Calculated properties

single Cl_ad on clean NiSi(010) (standard Pnma setting, b shorter than a and c) / transition-state theory on rev-vdW-DF2 with r²SCAN+rVV10's prefactor (remark: the same calculation in r2SCAN+rVV10 missed its lab check on barriers; probably depends on the cell's size; the thin slab distorts; the surface is metastable, as it has a lower form) / rate per path of hopping in the second easiest direction (25 °C) 0.022 s⁻¹ / rate per path of hopping in the second easiest direction (100 °C) 14 s⁻¹ / rate per path of hopping in the second easiest direction (250 °C) 22000 s⁻¹ / rate per path of hopping in the second easiest direction (400 °C) 1.3e+06 s⁻¹
Ge DB backed by three Ge atoms near the Ge(001)/GeO2 interface, 0.9 Å into the Ge from interface 1, total charge +1, reaction: Ge-H + H in a bond of the channel → bare Ge + H2 / HSE06 (remark: one path at one site in one model; an end point may not be fully relaxed; more than one step, with one saddle converged; not checked against measurements) / energy of the transition state relative to the neutral dangling bond alone, H2 in the gas and a hole at the valence edge of Ge 1.30 eV
amorphous InGaZnO4 (a-InGaZnO4), In atom (bonded to 5 O and 1 H; to 5 O without the defect; 1.93 Å from the defect) at interstitial H (charge -1; as H on metal; nearest metals Zn at 1.6 Å, In at 1.9 Å, Zn at 2.6 Å, Ga at 3.0 Å and In at 3.3 Å) / r²SCAN (remark: not checked against measurements; a learned potential made the glass; usually not the lowest form at this charge; without the cell's charged background, about 0.2 eV higher per unit of positive charge; with the core hole its sign may differ) / initial-state In 1s binding-energy shift (relative to its element's mean in the defect-free film) 0.06 eV / initial-state In 1s binding-energy shift (relative to the same atom without the defect) 0.33 eV
cyclo[CH2CH2CH2CHCH] adsorbed on Al-terminated RuAl(100) / rev-vdW-DF2 (remark: this method missed its lab check) / adsorption energy (negative if bound) -1.04 eV / formation energy (against CH4(g) and H2(g)) 3.76 eV
a free-standing (001) film of 4 cation layers cut from monoclinic (P21/c) Hf0.5Zr0.5O2, Hf and Zr in alternate planes, bare / r²SCAN+rVV10 (remark: not checked against measurements) / spacing between cation layers 1 and 2 (counted from the face with the higher vacuum level) 2.656 Å / spacing between cation layers 2 and 3 (counted from the face with the higher vacuum level) 2.656 Å / spacing between cation layers 3 and 4 (counted from the face with the higher vacuum level) 2.653 Å
Mo(NH2)Br on Mo/N-terminated β-Mo2N(001) / rev-vdW-DF2 (remark: the program warned about an electronic state) / shortest bond from adsorbate Mo to surface Mo 2.28 Å / shortest bond from adsorbate Br to surface Mo 2.67 Å / shortest bond from adsorbate N to surface Mo 2.16 Å / Mo-Br bond length within the adsorbate 2.55 Å / Mo-N bond length within the adsorbate 2.08 Å / N-H bond length within the adsorbate 1.03 Å
O vacancy near the o-Hf0.5Zr0.5O2(100)/a-SiO2 interface, 3.0 Å into the orthorhombic Hf0.5Zr0.5O2 from interface 1, at a site bonded to 2 Hf + 2 Zr / HSE06 (remark: one site in one model) / net spin moment (charge state 0) 0.00 μB / shortest distance across the vacancy, Hf-Hf (charge state 0) 3.44 Å
Ca/Si co-substituted AlN in the layered hexagonal phase, kept flat, with cation-site fractions of 25% and 25%, respectively, stress-free, one quasi-random Al24Ca12Si12N48 cell / r²SCAN+rVV10 (remark: not checked against measurements) / lattice constant a 3.409 Å / lattice constant c 4.451 Å